According to r²SCAN+rVV10//rev-vdW-DF2, the reaction Ir(C2H4)2(Cp)* → Ir(cyclo[CCHCHCHCH])(C2H4)2* + H* on Ir(111) (remark: the same calculation in rev-vdW-DF2 missed its lab check; the barrier may be too low, as DFT didn't follow the whole path; no saddle, as the path falls straight to the products) has an energy of the proposed path's top above the adsorbed reactant of 0.17 eV.
According to r²SCAN+rVV10//rev-vdW-DF2, MoO2F2* → MoO2F* + F* on Mo(110) already carrying 23.2 × 10¹⁴ B adatoms/cm² (in-plane cell area 1.12 nm²) (remark: the same calculation in rev-vdW-DF2 missed its lab check on clean surfaces' barriers; the barrier may be far too high, as the path may not begin at the reactant's lowest pose; the barrier may be far too high, as the top wasn't joined to the reactant; no saddle, as the path falls straight to the products) has an energy of the proposed path's top above the adsorbed reactant of 0.36 eV and an energy of the proposed path's top relative to the gas-phase reactant of -1.62 eV.
At the rev-vdW-DF2 level, the reaction AlCpI* → AlI* + (Cp)* on Al-terminated Ni2Al3(10-11) (remark: this method missed its lab check; the barrier may be far too high, as the top wasn't joined to the reactant; no saddle, as the path falls straight to the products) shows an energy of the proposed path's top above the adsorbed reactant of 0.28 eV.
At the r²SCAN+rVV10//rev-vdW-DF2 level, the reaction Si2H6* → 2 SiH3* on Si-terminated TaSi2(10-12) precovered with 6.5 I per nm² (in-plane cell area 1.53 nm²) (remark: the same calculation in rev-vdW-DF2 missed its lab check on clean surfaces' barriers; the surface itself rearranges; an adsorbed state may be short-lived; the layer rearranges into a higher form than its reference, and a lower one may exist; the search may have missed a lower arrangement of the layer; no saddle, and the path may rise further) shows an energy of the proposed path's top above the adsorbed reactant of 1.65 eV.